When CaPd4Pt2 (I4/mmm) is calculated with r2SCAN, the E_f is -0.39 eV/atom.
When SnRhBa (P213, #198) is calculated with r2SCAN, the E_f is -0.64 eV/atom.
We ran r2SCAN on GaAg3Mg4 (P4/mmm, #123) and found that its E_f is -0.19 eV/atom.
We ran r2SCAN on Al6PtLa2Ge4 (R-3m, #166) and found that its E_f is -0.69 eV/atom.
When Sn3GaAg12 (P4/mmm, #123) is calculated with r2SCAN, the E_f is 0.04 eV/atom.
We ran r2SCAN on Pd6LaCa5 (Cmmm, #65) and found that its E_f is -0.70 eV/atom.
When UCaRb2Se4 (P2/m, #10) is calculated with r2SCAN+rVV10, the E_f is -1.78 eV/atom.
When ReTl2Cl6 (Fm-3m, #225) is calculated with r2SCAN+rVV10, the E_f is -1.16 eV/atom.
We ran r2SCAN+U on Np2Rb3O5F2 (Cmmm, #65) and found that its E_f is -3.06 eV/atom.
When Na2FeCl2F4 (C2/m) is calculated with r2SCAN+U, the E_f is -2.20 eV/atom.
We ran r2SCAN on BaMg2B2O6 (P-1, #2) and found that its E_f is -2.88 eV/atom.
When AuPtNi2 (P4/mmm, #123) is calculated with r2SCAN, the E_f is 0.00 eV/atom.